IrAl3 in P63/mmc, cleavage on the (01-12) plane, Na3As-type structure, cut between atomic planes 0.89 Å apart, with Ir and Al outermost on both sides by PBEsol on rescaled r²SCAN geometries (remark: not checked against measurements; may be of another magnetic state) → relaxed work of separation (both faces together, in the 1×1 cell) 3.00 J/m², rigid work of separation (both faces together, unrelaxed) 3.65 J/m², peak traction (in rigid separation, estimated at r2SCAN's peak opening) 24.9 GPa
InN (P63mc) with Sn on 2.78% of the In sites (8.9×10²⁰ cm⁻³), periodic array of neutral dopants, at the undoped r2SCAN lattice, no spin-orbit coupling by r2SCAN (remark: the same calculation in HSE06 missed its lab check) → optical effective mass along c (undoped host with as many electrons in rigid bands) 0.402 m_e, optical effective mass perpendicular to c (undoped host with as many electrons in rigid bands) 0.440 m_e
β-Ga2O3 in C2/m, Zn on Ga's site next to Zr on Ga's site, charge +1, spin 1/2, on the Ga site with 4 O at a mean 1.84 Å and the Ga site with 6 O at a mean 2.00 Å, about C1 symmetry, nucleus: Zn with 4 O at 1.90 to 1.98 Å, part of the defect, 1.98 Å from the atom with the most spin by DD-PBE0 on HSE06 geometries → quadrupole coupling eQVzz/h of ⁶⁷Zn 20.9 MHz, net spin on the atom (in its Voronoi cell) 0.003 electrons
β-carborundum, Au incorporated on the Si sublattice (AuSi), 3C polytype, charge +1, spin 1, about C1 symmetry, nucleus: C with 3 Si at 1.86 to 1.87 Å and 1 Au at 2.12 Å, with the most spin by PBEsol on HSE06 geometries (remark: the ground state is unsure) → isotropic ¹³C hyperfine coupling a 11.2 MHz, axial ¹³C hyperfine coupling b (A∥ = a + 2b) 12.9 MHz, net spin on the atom (in its Voronoi cell) 0.304 electrons
hydroxylated α-cristobalite SiO₂(101) (4.9 OH/nm², single silanols), etch step (*O)3Si(CH3) + CF3(g) → (*O)3Si(CH2•) + CHF3(g) (CF3• taking H), 1.63 nm² cell by HSE06-D3(BJ)//r²SCAN+rVV10 with a CCSD(T) cluster correction (remark: this method missed its lab check on barriers; a barrierless path may exist; semilocal DFT tends to lower or remove radicals' barriers) → activation barrier (from the adsorbed state) 0.68 eV, transition-state energy (relative to the separated reactants) 0.48 eV, reverse barrier (from the adsorbed products) 0.93 eV, overall barrier (largest rise from any state to a later one, desorption included) 0.68 eV
CH₃F* → CH₃* + F* on Co(0001) by r²SCAN+rVV10//rev-vdW-DF2 (remark: the same calculation in rev-vdW-DF2 missed its lab check; the barrier may be too low, as DFT didn't follow the whole path) → activation barrier from the adsorbed reactant 0.89 eV, energy of the transition state relative to the gas-phase reactant 0.57 eV
F⁻-induced Si–N bond scission in SiF₃-N(SiH₃)₂ (a cluster representing silicon nitride) in water, 6 further explicit waters, etchant at 1 mol/L, associative path by ωB97M-V/C-PCM//B3LYP-D4 (remark: this method missed its lab check; the change with temperature is unreliable; ωB97M-V's Si-N barriers are far below those from measured etch rates) → log10 of the Eyring rate per bond in s⁻¹ (80 °C, 1 mol/L of etchant) 6.0
cubic cadmium(II) telluride, Ge incorporated on the Cd sublattice (GeCd), charge +2, atom: Te with 1 Ge at 2.66 Å and 3 Cd at 2.98 Å, 2.7 Å from the defect by r²SCAN ΔSCF (remark: such values missed their lab check, which had only other elements) → initial-state part of the Te 3d shift (relative to the perfect crystal) 1.22 eV
aqueous-phase reaction H₃PO₄ + Hf(OH)₃(NHHf(OH)₃) -> P(O)(OH)₂(OHf(OH)₃) + Hf(OH)₃(NH₂), undissociated molecules at 1 mol/L in pure water, no explicit solvent by LC-ωPBE-D3(BJ)/SMD//B3LYP-D4 (remark: checked against only a few measurements) → Gibbs energy of reaction at 25 °C -95.0 kJ/mol
the reaction CH3CHCH2* → CH2CHCH2* + H* on Al/Cu-terminated θ-CuAl2(101) by rev-vdW-DF2 (remark: this method missed its lab check) → activation barrier from the adsorbed reactant 0.70 eV, energy of the transition state relative to the gas-phase reactant 0.28 eV
amorphous Ga-Zn-O with Ga:Zn = 1:2, Ga atom (bonded to 4 O; 3.98 Å from the defect) at an O vacancy (charge +2; the missing O was bonded to 1 Ga and 2 Zn; nearest metals Zn at 1.7 Å, Ga at 2.6 Å, Zn at 3.1 Å, Zn at 3.2 Å and Ga at 3.3 Å) by r2SCAN (remark: such values missed their lab check; a learned potential made the glass) → quadrupole coupling C_Q of ⁷¹Ga 13.5 MHz, field-gradient asymmetry η 0.81
hydroxylated monoclinic HfO2(001), with 7.6 bridging OH per nm², then modified (added HF: 0.9 per nm²), recoil ejection of HfF from the surface, kick along the outward normal to the group HfF as a whole, which has 6 Hf-O bonds to the surface and whose Hf lies 1.90 Å below the highest atom, 1.06 nm² cell at 0 K by r²SCAN+rVV10 on r²SCAN geometries (remark: not checked against measurements) → frozen-atom removal energy (to take neutral HfF far away with every atom frozen) 21.08 eV
H_i defect in amorphous In-W oxide, cation ratio In:W = 5:1, 165-atom sample no. 2 by HSE06 (relaxed in HSE06) + transition-state theory with r²SCAN prefactors (remark: a learned potential made the glass; the activation energy is too high, to judge by measurements on In-Ga-Zn oxides) → log10 of the defect's diffusivity in cm²/s (at 100 °C, Fermi level at the conduction band minimum, with trapping at charge -1) -23.4, log10 of the defect's diffusivity in cm²/s (at 200 °C, Fermi level at the conduction band minimum, with trapping at charge -1) -18.6, log10 of the defect's diffusivity in cm²/s (at 300 °C, Fermi level at the conduction band minimum, with trapping at charge -1) -15.5, log10 of the defect's diffusivity in cm²/s (at 400 °C, Fermi level at the conduction band minimum, with trapping at charge -1) -13.3
thermal CoSi₂ ALD on Si-terminated CoSi₂(111) with CoCl₂(tmeda) as the cobalt precursor and SiH₂I₂ as the subsequent co-reactant, doses: 10 Pa for 2 s then 100 Pa for 10 s, with 5 s purges, tmeda: tetramethylethylenediamine by a mean-field microkinetic model on rev-vdW-DF2 (worse than guessing on published processes) (remark: this model missed its lab check; growth from the precursor alone may be false; the precursor already loosens a ligand as it lands; the model has no sink for the precursor's carbon, so any that stays limits growth; some by-products' volatility is assumed; saturation is unsure, as dense layers rebuild the surface; self-limited growth, off the film's composition) → net Si growth per cycle (400 °C) 0.13 atoms/nm²
clean (101̄0) surface of wurtzite ZnO, N atom (in H3N2; bonded to 2 H and N, and to Zn of the surface) of the adsorbed product of the step N2H4 → NHNH2* + H* (N2H4 dissociates at a bond to H), coverage 0.75 per nm² by PBEsol ΔSCF on r²SCAN+rVV10 geometries (remark: the product may have lower forms) → core-level N 1s binding energy (from the vacuum level of the adsorbate-free surface, calibrated to one measured line) 405.56 eV
Hf(NMe2)4 adsorbed on GaN(10-10), with one F on each top Ga and one H on each top N, coverage 1.01 per nm², reacted: HfC8H25N4 (with H from the surface, on F) by rev-vdW-DF2//r²SCAN+rVV10 (remark: not checked against measurements; other products may be lower) → reactive adsorption energy from the gas (negative if exothermic) -1.95 eV
InAlP₂ in P4̄m2, #115, Pd interstitial (Pdᵢ), in the growth that favours it most, with chemical potentials relative to the elements of -0.79 eV for Pd by r²SCAN with HSE06 band edges (remark: a lower state may be missing; the defect may not keep this charge in a larger cell; an unsure finite-size correction; not checked against measurements) → formation energy with Fermi level at valence band top (charge +3) 2.02 eV
gas-phase dissociative ionization e⁻ + Ti(MeCp)H3 → TiH3⁺ (rearranged) + MeCp + 2 e⁻ by r²SCAN-D4//ωB97X-D3(BJ) (remark: not checked against measurements) → thermochemical threshold energy at 0 K 11.15 eV
hydroxylated MgO(111), with 13.1 bridging OH per nm², etch step *Mg + *OH + HF(g) → *Mg-F + H2O(g) (HF turning OH into H2O), 0.91 nm² cell by r²SCAN+rVV10 (remark: the saddle may be that of another motion; charges from the smooth valence density) → Bader charge of the reacting O atom at the transition state -1.34 e, Bader charge of the reacting F atom at the transition state -0.83 e, Bader charge of the reacting H atom at the transition state 0.69 e
amorphous Ga-Zn oxide (Ga:Zn = 2:1), 17 O atoms (those within 4 Å of the defect) at an O vacancy with one H 2.6 Å away (charge -1; as H on metal; the missing O was bonded to 3 Ga; the metals nearest to the vacant site are Ga at 1.4 Å, Ga at 1.6 Å, Ga at 2.2 Å, Ga at 3.4 Å and Zn at 3.4 Å) by r2SCAN (remark: not checked against measurements; a learned potential made the glass; metals trap two of the electrons; without the cell's charged background, about 0.2 eV higher per unit of positive charge) → mean initial-state O 1s binding-energy shift (relative to the same atoms without the defect) -0.25 eV
zinc-blende gallium monophosphide, Ga self-interstitial (Gaᵢ), net spin 0 μB at charge +1 and 1 μB at charge 0 by HSE06 (remark: one charge is never the lowest (negative U); from an extrapolated curve; such values missed their lab check) → relaxation energy (charge 0, from the geometry of charge +1) 0.65 eV
substrate-free Hf₀.₅Zr₀.₅O₂ film with a thickness of 6 cation layers, cut parallel to the (111) plane of the polar Pca21 crystal, polar axis c, Hf and Zr in alternate planes, 1×2 cell, with 2 × (OH⁻ added on the positive face and H⁺ added on the negative face), doped with 1 Si for Hf per 91 Å² cell, dopants in the middle layers by r²SCAN+rVV10 (remark: not checked against measurements; sensitive to the arrangement of H; the k-mesh can miss a band edge) → ionisation energy (polarization's positive face) 6.58 eV, ionisation energy (polarization's negative face) 5.94 eV, electron affinity (polarization's positive face) 2.58 eV, electron affinity (polarization's negative face) 1.94 eV, calculated band gap (counting any surface states) 4.01 eV
diplatinum silicide in I4/mmm, #139, freestanding NW (wire axis ∥ [110], D = 0.46 nm), 6 atoms per repeat, as Pt4Si2 by r2SCAN (remark: not checked against measurements; partly reconstructed from the ideal cut) → excess energy over the bulk crystal (0 K) 1.386 eV/atom, excess energy per nominal surface area (0 K) 1.65 J/m²
protonolysis reaction Rh(OH)₂F₄(g) + H₂O(g) → Rh(OH)₃F₃(g) + HF(g) by ωB97X-D3(BJ) → reaction entropy at 298 K and 1 bar -12.1 J/(mol K), zero-point contribution to the reaction enthalpy 4.0 kJ/mol
Al(CH₃)F₂/Rh(100) by RPBE//rev-vdW-DF2 (remark: the same calculation in rev-vdW-DF2 missed its lab check on binding energies; some starts fell apart, so it may be short-lived) → harmonic free energy of adsorption at 10 Pa (200 °C) 0.76 eV, harmonic free energy of adsorption at 10 Pa (300 °C) 1.01 eV, harmonic free energy of adsorption at 10 Pa (400 °C) 1.25 eV
corundum (aluminum(III) oxide), oxygen divacancy (VO–VO), net spin 1 μB at charge -1 and 0 μB at charge -2 by HISS (remark: such values missed their lab check) → vertical photoionization energy (electron release from charge -2) 2.39 eV, vertical emission energy if radiative (hole capture at charge -2) 7.06 eV
2H-aluminium nitride, Zr incorporated on the Al sublattice next to Ge incorporated on the Al sublattice (ZrAl–GeAl), charge +1, spin 1/2, about Cs symmetry, nucleus: Al with 4 N at 1.87 to 1.92 Å, 2.94 Å from the atom with the most spin, mean of 2 alike by PBEsol on HSE06 geometries (remark: this charge is never the stable one) → quadrupole coupling eQVzz/h of ²⁷Al -4.49 MHz, net spin on the atom (in its Voronoi cell) 0.015 electrons
h-boron nitride, N vacancy next to a B-on-N antisite (VN–BN), at the measured lattice, charge 0, spin 1/2, about Cs symmetry, nucleus: B with 2 N at 1.43 to 1.44 Å and 1 B at 1.58 Å, 1.58 Å from the atom with the most spin by r²SCAN on HSE06 geometries → quadrupole coupling eQVzz/h of ¹¹B 4.70 MHz, net spin on the atom (in its Voronoi cell) 0.048 electrons
elemental silicon-I, Br at a substitutional site (BrSi), charge +2, 1 unpaired electron, no free-carrier scattering, 1e20 defects/cm³ by PBEsol (partly with r²SCAN force constants) + T-matrix and Boltzmann transport (remark: the same calculation in r2SCAN missed its lab check on dopants that give free carriers; leaves out scattering by the defect's spin or reorientation; from a small supercell, whose images affect the defect strongly) → lattice thermal conductivity at 300 K (free paths limited by boundaries to 20 nm) 10.9 W/(m K), lattice thermal conductivity at 300 K (free paths limited by boundaries to 100 nm) 18.4 W/(m K), lattice thermal conductivity at 300 K (free paths limited by boundaries to 1000 nm) 26.5 W/(m K)
clean Cu(110), ordered monolayer of the thiol C8H18S (R-SH → RS* + ½ H2, R = octyl), 5.58 molecules per nm², 1 per cell by optB88-vdW on rev-vdW-DF2 geometries (remark: not checked against measurements; without the metal adatoms that real thiolates bind; a thicker slab binds a little more weakly) → reaction energy per molecule (from the uncoated surface and the gas, negative if favourable) -2.37 eV
carbon in Fd3̄m, #227, Ge substituting for C at the Lomer dislocation, Burgers vector 1/2⟨110⟩, line along ⟨110⟩, glide plane (001), core structure: 5/7 ring, one defect per 10.1 Å of line by HSE06 on r²SCAN geometries (remark: the same calculation in r2SCAN missed its lab check in Si; the crystal between the cell's cores is strongly sheared) → binding energy to the dislocation (positive if they attract, charge 0) 5.60 eV
Ag4 cluster adsorbed on clean RuO₂(110), lowest form found, unreacted with the surface by RPBE (remark: the same calculation in r2SCAN+rVV10 missed its lab check; the slab's magnetism may be an artefact) → binding energy per atom against isolated adatoms (positive if bound) 0.51 eV, energy to detach one atom as an isolated adatom 0.37 eV, energy per atom relative to the bulk metal 0.50 eV, binding energy per atom against free atoms (positive if bound) 1.51 eV, energy to split into adsorbed clusters of 2 and 2 atoms 0.30 eV